α-cristobalite SiO2(101) with 4.9 Q3 silanols (single Si-OH) per nm², reaction O-WF5* + N2H4 → O-WF4(NHNH2)* + HF (co-reactant's ligand exchange; following O-H* + WF6 → O-WF5* + HF; the grafted W is bonded to one O of the surface), 1.63 nm² surface cell
functional: transition-state theory on rev-vdW-DF2//r2SCAN+rVV10
remark: r2SCAN+rVV10 missed its lab check on barriers; a higher saddle may lie on the way; a lower path may exist; the products lie above the transition state
log10 k (s⁻¹) for barrier crossing from the adsorbed state, 300 °C: 0.3
log10 k (s⁻¹) for barrier crossing from the adsorbed state, 400 °C: 1.8

clean Ru(0001), band of the skeletal bend at N bonded to two C and two Ru (mixed with the skeletal bend at Ru bonded to N and 9 Ru; the 3rd highest in wavenumber of 3 such; one mode per cell) at the reacting site before the step NMe2* → MeN=CH2* + H* (earlier: NMe2 is adsorbed alone), cell area 1.0 nm²
functional: r2SCAN+rVV10
remark: not checked against measurements
IR intensity per cell with the field normal to the surface: 0.2 km/mol

amorphous ternary oxide containing indium and zinc in a mole ratio of 2 to 1, O atom (bonded to 3 In and 1 Zn; 3.15 Å from the defect) at an O vacancy (charge 0; the missing O was bonded to 3 In; nearest metals In at 1.6 Å, In at 2.0 Å, In at 2.1 Å, Zn at 3.6 Å and Zn at 3.6 Å)
functional: r2SCAN meta-GGA
remark: not checked against measurements; a learned potential made the glass; with the core hole its sign may differ
initial-state ΔBE(O 1s) vs. the O mean in the defect-free film: 0.27 eV
O 1s BE shift (initial state only, same atom, defective minus pristine): 0.18 eV

amorphous indium gallium zinc oxide with an atomic ratio of In:Ga:Zn = 2:1:1, O atom (neighbours Zn at 1.96 Å (which has 4 O), In at 2.09 Å (5 O), In at 2.11 Å (7 O); 2.72 Å from the defect) at interstitial H (charge -1; as H on metal; nearest metals In at 1.8 Å, In at 1.9 Å, Zn at 2.7 Å, Zn at 3.0 Å and In at 3.2 Å)
functional: LAK on r2SCAN geometries
remark: such values missed their lab check; a learned potential made the glass; usually not the lowest form at this charge
¹⁷O quadrupolar coupling constant C_Q: 2.76 MHz
asymmetry ηQ of the quadrupole coupling tensor: 0.58